First-principles data

## Fe2SrS4 [I4/m], in the BaFe2S4 lattice
HSE03 results
net magnetic moment μ: 0.0 μB per atom

## Fe3IrN [Pm-3m]
r2SCAN results
net magnetic moment μ: 1.9 μB per atom